First-principles data

formula & case & theory & remark & result \\
\hline
4H-SiC(0001) with H on all other sites & reaction CH3* → CH2* + H* (decomposition of an adsorbed fragment; the group's H moves to a surface Si atom that is two bonds from its site) at two neighbouring top atoms (Si-CH3 and bare Si), 0.98 nm² surface cell & r2SCAN+rVV10 & this method missed its lab check on barriers & activation barrier 1.36 eV; reverse barrier 0.82 eV \\
Si(110), with one H on each top Si atom & etch step (*Si)(*SiH)2SiH + HF(g) + HF(g) → (*Si)(*SiH)2SiF + HF(g) + H2(g) (HF replacing H, with a second HF as the proton's relay), 1.25 nm² cell & HSE06-D3(BJ)//r2SCAN+rVV10 with a ωB97M-V cluster correction & r2SCAN+rVV10 missed its lab check on barriers & activation barrier (from the adsorbed state) 1.52 eV; transition-state energy (relative to the separated reactants) 1.09 eV; reverse barrier (from the adsorbed products) 2.34 eV \\
a-SiO2 with an OH site density of 4.1 sites/nm² & reaction O-H* + SiH(NMe2)3 → O-Si(NMe2)3* + H2 (SiH(NMe2)3 = tris(dimethylamino)silane), 1.45 nm² supercell & ωB97M-V//r2SCAN+rVV10 & r2SCAN+rVV10 missed its lab check on barriers; one patch of a glass that a learned potential made; the slab has a lower form & activation barrier (from the adsorbed state) 1.54 eV; transition-state energy (relative to the separated reactants) 0.31 eV \\
bare Co(0001) surface & reaction MoCl5 → MoCl4* + Cl* at a full inhibitor layer of 3-hexyne (bound by hexyne → C6H9* + ½ H2; 3.4 per nm²), 1.47 nm² supercell & optB88-vdW//r2SCAN+rVV10 & not checked against measurements; from a constrained structure, not a true saddle; the adsorbed precursor is ionized, so this holds only at about one per cell & activation barrier (from the adsorbed state) 0.45 eV \\
clean (110)-oriented GaAs surface & reaction Al (adatom) + Ga (top layer) → Al (top layer) + Ga (adatom) (an adatom's exchange into the top layer), 1.35 nm² surface cell & HSE06-D3(BJ)//r2SCAN+rVV10 & not checked against measurements & activation barrier 0.90 eV; reverse barrier (from an intermediate) 1.53 eV \\
amorphous MgSiO3 & reaction Si-O + H2O → Si-OH + H-O of one molecule with one Si-O bond, at the bond with the lowest transition state found & r2SCAN+rVV10 & barely checked against measurements; a learned potential made the glass; probably about 0.2 eV too low, to judge by coupled cluster on molecules; the search is unsure in glasses with a metal; the attacked bond doesn't fully break; includes the molecule's move from another atom, where it may react more easily & activation barrier (from the molecule's lowest state beside the bond) 0.49 eV \\
InP(001) 2×2 surface under H coverage & reaction Al(CH3)3(g) + H* → Al(CH3)2* + CH4(g) (exchange with a surface group; the molecule's C atom bonds to the surface group's H atom, and the rest of the molecule stays on the surface) at a surface P atom, one hydrogen bonded to each dimer, in-plane cell area 1.39 nm² & RPBE//r2SCAN+rVV10 & not checked against measurements & activation barrier (from the adsorbed state) 0.70 eV; transition-state energy (relative to the separated reactants) 0.51 eV; reverse barrier (from the adsorbed products) 0.95 eV \\
aminated monoclinic HfO2(001), with 3.8 bridging NH2 and 3.8 bridging OH per nm² & reaction N-H* + MoO2Cl2 → N-MoO2Cl* + HCl (first ligand exchange), 1.06 nm² surface cell & r2SCAN+rVV10 & this method missed its lab check on barriers; a higher saddle may lie on the way; a lower path may exist & activation barrier (from the adsorbed state) 1.63 eV; transition-state energy (relative to the separated reactants) -0.29 eV; reverse barrier (from an intermediate) 0.95 eV; overall barrier (largest rise from any state to a later one, desorption included) 2.11 eV \\
methyl-terminated OSG (SiCOH) with Me/Si = 1.0 (Si22C22O33H66 cell) & reaction Si-O + HF → Si-F + H-O of one molecule with one Si-O bond, for the bond with the lowest-energy transition state found & rev-vdW-DF2 on r2SCAN+rVV10 geometries & barely checked against measurements; the glass is a bond-switching model; probably about 0.2 eV too low, to judge by coupled cluster on molecules; a higher saddle may lie on the way & activation barrier (from the molecule's lowest state beside the bond) 1.08 eV \\
clean TiN (100) facet & reaction Mo(MeCp)(CO)2(NO) → O* + C8H7MoNO2* (Mo(MeCp)(CO)2(NO) = dicarbonyl(methylcyclopentadienyl)(nitrosyl)molybdenum) at a full inhibitor layer of acetylacetone (enol) (bound by Hacac → C5H7O2* + ½ H2; 3.4 per nm²), 1.78 nm² supercell & rev-vdW-DF2//r2SCAN+rVV10 & not checked against measurements; its electronic state is in doubt & activation barrier (from the adsorbed state) 2.14 eV \\
vitreous TiO2 & reaction Ti-O + H2O → Ti-OH + H-O of one molecule with one Ti-O bond, at a typical Ti–O–Ti linkage of 155°, breaking bond 1.77 Å, target Ti bonded to 6 O, leaving O to 2 Ti & rev-vdW-DF2 on r2SCAN+rVV10 geometries & barely checked against measurements; a learned potential made the glass; other bonds change too; probably about 0.2 eV too low, to judge by coupled cluster on molecules; the search is unsure in glasses with a metal; includes the molecule's move from another atom, where it may react more easily; the attacked bond doesn't fully break & activation barrier (from the molecule's lowest state beside the bond) 0.83 eV \\
Cu2O(100) with 5.6 bridging OH per nm² (a model of copper's native oxide) & reaction O-H* + Hf(MeCp)2Me(OMe) → O-Hf(MeCp)2Me* + MeOH (Hf(MeCp)2Me(OMe) = methoxo(methyl)bis(methylcyclopentadienyl)hafnium), 1.43 nm² cell & rev-vdW-DF2//r2SCAN+rVV10 & r2SCAN+rVV10 missed its lab check on barriers & activation barrier (from the adsorbed state) 0.70 eV; transition-state energy (relative to the separated reactants) -0.23 eV \\